DFT (r2SCAN) predicts that Al2AgLiSe3Te [P1] has a lowest zone-centre optic mode frequency (negative when imaginary) of 44.83 1/cm, an average electronic part of the relative permittivity of 5.641 and a directionally averaged long-wavelength refractive index of 2.375.

PBEsol+DMFT predicts that VNb2CN2 [Amm2] has a calculated energy gap of 0.0 eV.